Simulation summary

binary-encounter-Bethe (BEB) theory on Hartree-Fock orbitals with an ωB97M-V threshold run on gaseous AlCl2(iPr-amd), name: dichloro(N,N'-diisopropylacetamidinato)aluminium (remark: not checked against measurements) finished: total ionisation cross section σ_ion for 70 eV electrons = 31.5 Å², total ionisation cross section σ_ion for 100 eV electrons = 30.8 Å², total ionisation cross section σ_ion for 200 eV electrons = 24.4 Å², total ionisation cross section σ_ion for 500 eV electrons = 14.3 Å², total ionisation cross section σ_ion for 1000 eV electrons = 8.64 Å²
binary-encounter-Bethe (BEB) theory on G0W0 levels//ωB97X-D3(BJ) run on gaseous MoOClI, name: chloroiodooxomolybdenum (remark: not checked against measurements) finished: total ionisation cross section σ_ion for 70 eV electrons = 14.8 Å², total ionisation cross section σ_ion for 100 eV electrons = 14.1 Å², total ionisation cross section σ_ion for 200 eV electrons = 11.0 Å², total ionisation cross section σ_ion for 500 eV electrons = 6.38 Å², total ionisation cross section σ_ion for 1000 eV electrons = 3.85 Å²
binary-encounter-Bethe (BEB) theory on G0W0 levels//ωB97X-D3(BJ) run on gaseous InMe3(NHMe2), name: (dimethylamine)trimethylindium (remark: not checked against measurements) finished: total ionisation cross section σ_ion for 70 eV electrons = 23.9 Å², total ionisation cross section σ_ion for 100 eV electrons = 23.2 Å², total ionisation cross section σ_ion for 200 eV electrons = 18.4 Å², total ionisation cross section σ_ion for 500 eV electrons = 10.9 Å², total ionisation cross section σ_ion for 1000 eV electrons = 6.64 Å²
binary-encounter-Bethe (BEB) theory on G0W0 levels//ωB97X-D3(BJ) run on gaseous InH3(py), name: trihydrido(pyridine)indium (remark: not checked against measurements) finished: total ionisation cross section σ_ion for 70 eV electrons = 18.7 Å², total ionisation cross section σ_ion for 100 eV electrons = 18.2 Å², total ionisation cross section σ_ion for 200 eV electrons = 14.6 Å², total ionisation cross section σ_ion for 500 eV electrons = 8.72 Å², total ionisation cross section σ_ion for 1000 eV electrons = 5.35 Å²
binary-encounter-Bethe (BEB) theory on G0W0 levels//ωB97X-D3(BJ) run on gaseous Hf(vinyl)(OMe)3, name: trimethoxo(vinyl)hafnium (remark: not checked against measurements) finished: total ionisation cross section σ_ion for 70 eV electrons = 24.8 Å², total ionisation cross section σ_ion for 100 eV electrons = 24.4 Å², total ionisation cross section σ_ion for 200 eV electrons = 19.7 Å², total ionisation cross section σ_ion for 500 eV electrons = 11.7 Å², total ionisation cross section σ_ion for 1000 eV electrons = 7.16 Å²
binary-encounter-Bethe (BEB) theory on G0W0 levels//ωB97X-D3(BJ) run on gaseous BiCl, name: bismuth monochloride (remark: not checked against measurements) finished: total ionisation cross section σ_ion for 70 eV electrons = 8.74 Å², total ionisation cross section σ_ion for 100 eV electrons = 7.98 Å², total ionisation cross section σ_ion for 200 eV electrons = 5.78 Å², total ionisation cross section σ_ion for 500 eV electrons = 3.16 Å², total ionisation cross section σ_ion for 1000 eV electrons = 1.86 Å²
binary-encounter-Bethe (BEB) theory on Hartree-Fock orbitals with an ωB97M-V threshold run on gaseous AsCl2(NiPr2), name: dichloro(diisopropylamino)arsine (remark: not checked against measurements) finished: total ionisation cross section σ_ion for 70 eV electrons = 26.9 Å², total ionisation cross section σ_ion for 100 eV electrons = 26.1 Å², total ionisation cross section σ_ion for 200 eV electrons = 20.5 Å², total ionisation cross section σ_ion for 500 eV electrons = 11.9 Å², total ionisation cross section σ_ion for 1000 eV electrons = 7.21 Å²
binary-encounter-Bethe (BEB) theory on G0W0 levels//ωB97X-D3(BJ) run on gaseous NMe2, name: dimethylaminyl radical (remark: not checked against measurements) finished: total ionisation cross section σ_ion for 70 eV electrons = 8.22 Å², total ionisation cross section σ_ion for 100 eV electrons = 8.05 Å², total ionisation cross section σ_ion for 200 eV electrons = 6.43 Å², total ionisation cross section σ_ion for 500 eV electrons = 3.79 Å², total ionisation cross section σ_ion for 1000 eV electrons = 2.30 Å²
binary-encounter-Bethe (BEB) theory on G0W0 levels//ωB97X-D3(BJ) run on gaseous BH(OMe), name: hydrido(methoxo)boron (remark: not checked against measurements) finished: total ionisation cross section σ_ion for 70 eV electrons = 6.96 Å², total ionisation cross section σ_ion for 100 eV electrons = 6.84 Å², total ionisation cross section σ_ion for 200 eV electrons = 5.51 Å², total ionisation cross section σ_ion for 500 eV electrons = 3.28 Å², total ionisation cross section σ_ion for 1000 eV electrons = 2.00 Å²
binary-encounter-Bethe (BEB) theory on G0W0 levels//ωB97X-D3(BJ) run on gaseous TiClI, name: chloroiodotitanium (remark: not checked against measurements) finished: total ionisation cross section σ_ion for 70 eV electrons = 12.9 Å², total ionisation cross section σ_ion for 100 eV electrons = 12.1 Å², total ionisation cross section σ_ion for 200 eV electrons = 9.14 Å², total ionisation cross section σ_ion for 500 eV electrons = 5.20 Å², total ionisation cross section σ_ion for 1000 eV electrons = 3.12 Å²
binary-encounter-Bethe (BEB) theory on Hartree-Fock orbitals with an ωB97M-V threshold run on gaseous MgCp(OtBu), name: (tert-butoxo)(cyclopentadienyl)magnesium (remark: not checked against measurements) finished: total ionisation cross section σ_ion for 70 eV electrons = 25.9 Å², total ionisation cross section σ_ion for 100 eV electrons = 25.2 Å², total ionisation cross section σ_ion for 200 eV electrons = 19.9 Å², total ionisation cross section σ_ion for 500 eV electrons = 11.7 Å², total ionisation cross section σ_ion for 1000 eV electrons = 7.05 Å²
binary-encounter-Bethe (BEB) theory on G0W0 levels//ωB97X-D3(BJ) run on gaseous InCl(OiPr), name: chloro(isopropoxo)indium (remark: not checked against measurements) finished: total ionisation cross section σ_ion for 70 eV electrons = 18.3 Å², total ionisation cross section σ_ion for 100 eV electrons = 17.9 Å², total ionisation cross section σ_ion for 200 eV electrons = 14.4 Å², total ionisation cross section σ_ion for 500 eV electrons = 8.66 Å², total ionisation cross section σ_ion for 1000 eV electrons = 5.31 Å²